Simulation summary

* AsNb3Te3 (space group P63/m), at the r2SCAN equilibrium geometry: DFT-r2SCAN ballistic conductance per area (across the (0001) plane) 0.208 ×10¹⁵ S/m², ballistic conductance per area (across the (10-10) plane) 0.110 ×10¹⁵ S/m², ballistic conductance per area (across the (11-20) plane) 0.109 ×10¹⁵ S/m², ballistic conductance per area (across the (10-11) plane) 0.197 ×10¹⁵ S/m²
* interstitial H near the interface of Si3N4 on the polar faces of Al0.25Ga0.75N, 5.8 Å into the Al0.25Ga0.75N from interface 2, the N face, (000-1), of Al0.25Ga0.75N against Si3N4, bonded to 1 N at charge +1, bonded to 3 Al at charge -1: TASK (remark: one site in one model; one charge is only metastable; the H stays a proton, with its electrons on the stack's own atoms; the same calculation in HSE06 missed its lab check) transition level above valence band of Al0.25Ga0.75N (+1/0) 4.29 eV
* zinc-blende InP, antimony at the indium position, q = +2, defect density 1×10²⁰ cm⁻³, without phonon-carrier scattering: r2SCAN + T-matrix and Boltzmann transport (remark: this method missed its lab check on dopants that give free carriers) lattice thermal conductivity at 300 K (with only the defect's mass change) 63.1 W/(m K)
* zinc-blende GeSi, germanium-site vacancy, an ordered alloy, charge -3, spin 1/2, about C2v symmetry, nucleus: Si with 3 Ge at 2.47 to 2.56 Å and 1 Si at 2.73 Å, with the most spin, mean of 2 alike: r2SCAN on HSE06 geometries (remark: a lower, rearranged state exists; the state is in doubt; the isotropic part lacks core polarization) isotropic ²⁹Si hyperfine coupling a -508 MHz, axial ²⁹Si hyperfine coupling b (A∥ = a + 2b) -12.0 MHz
* α-cristobalite SiO2(101) surface with 4.9 single silanol groups per nm², Mo atom (in Cl3H2MoN; bonded to N and 3 Cl, and to O of the surface) of the adsorbed product of the step O-MoCl4* + NH3 → O-MoCl3(NH2)* + HCl (earlier: MoCl5 binds at O-H and loses Cl as HCl), coverage 0.61 × 10¹⁴ cm⁻²: HSE06 ΔSCF on r2SCAN+rVV10 geometries (remark: not checked against measurements; the product may have lower forms; about the mean of a spin-split line; functionals disagree widely; less sure for a transition metal in a compound) core-level Mo 3d5/2 binding-energy shift (relative to Mo bonded to 6 C in gaseous hexacarbonylmolybdenum) 3.96 eV
* gaseous BF(OH)2, name: fluorodihydroxyborane: ωB97X-D3(BJ) zero-point energy 1.007 eV, lowest harmonic wavenumber 428 cm-1, highest harmonic wavenumber 3903 cm-1
* Si(100)-(2×1), with one H on each dimer atom, C atom (in C12H30HfN3; bonded to 3 H and C; one of 6 alike) of the adsorbed product of the step Si-H* + Hf(NEt2)4 → Si-Hf(NEt2)3* + HNEt2, coverage 0.85 per nm²: HSE06 ΔSCF on r2SCAN+rVV10 geometries (remark: not checked against measurements; the product may have lower forms) core-level C 1s binding-energy shift (relative to C bonded to 3 H and C in gaseous Hf(NEt2)4) -0.12 eV
* β-Si3N4(0001) with 6.0 NH2 and 6.0 NH per nm², band of the bend of NH bonded to two Si (the lower in wavenumber of 2 such; one mode per cell) at the reacting site after the step N-H* + SiMe2(NMe2)2 → N-SiMe(NMe2)2* + CH4, 1.5 nm² cell: r2SCAN+rVV10 (remark: not checked against measurements; the product may have lower forms) infrared intensity (per cell, field normal to the surface) 0.4 km/mol
* gas-phase dissociative ionization e⁻ + 1,3-C4F6 → CF2CFCFCF⁺ (rearranged) + F + 2 e⁻, parent molecule: hexafluoro-1,3-butadiene: B2GP-PLYP-D3(BJ)//ωB97X-D3(BJ) (remark: this method's mean absolute error is over its lab check's limit) thermochemical threshold energy at 0 K 12.51 eV
* bare Mo(110) versus amorphous SiO2 with 4.1 OH per nm², initial uptake of bis(ethylbenzene)molybdenum after the inhibitor acetylacetone (enol) (100 Pa; a layer with a one-molecule gap in each cell wherever it stays), precursor at 10 Pa: transition-state theory on rev-vdW-DF2//r2SCAN+rVV10 (no better than guessing on published processes) (remark: this method missed its lab check on sticking probabilities; first steps on ideal surfaces, not a film's selectivity; one patch of a glass that a learned potential made; the limits are for a further step that takes 1 s or no time; the slab has a lower form; this approach missed its lab check on selectivity; uptake on Mo(110) may be too high; uptake on SiO2 is rough) lower limit of log10 of the uptake rate on Mo(110) over that on SiO2 (150 °C) 1.5, lower limit of log10 of the uptake rate on Mo(110) over that on SiO2 (250 °C) 1.1, lower limit of log10 of the uptake rate on Mo(110) over that on SiO2 (350 °C) 0.9, upper limit of log10 of the uptake rate on Mo(110) over that on SiO2 (150 °C) 3.8, upper limit of log10 of the uptake rate on Mo(110) over that on SiO2 (250 °C) 5.6, upper limit of log10 of the uptake rate on Mo(110) over that on SiO2 (350 °C) 6.9
* gaseous Zr(OMe)4(OH2), name: aquatetramethoxozirconium: ωB97X-D3(BJ) zero-point energy 5.213 eV
* amorphous InGaZnO4 quenched at 270 K/ps, O atom (neighbours Ga at 1.82 Å (which has 3 O), Zn at 2.07 Å (4 O), Zn at 2.12 Å (5 O), In at 2.38 Å (6 O); 2.65 Å from the defect) at an O vacancy (charge +1; the missing O was bonded to 2 Ga and 1 Zn; nearest metals Ga at 1.8 Å, Ga at 2.0 Å, Zn at 2.5 Å, Zn at 3.1 Å and In at 3.3 Å): DFT-r2SCAN (remark: not checked against measurements; a learned potential made the glass; this form is never the stable one in HSE06) isotropic ¹⁷O hyperfine coupling -35.7 MHz, principal ¹⁷O hyperfine value (smallest in size) -20.1 MHz, principal ¹⁷O hyperfine value (middle in size) -20.4 MHz, principal ¹⁷O hyperfine value (largest in size) -66.7 MHz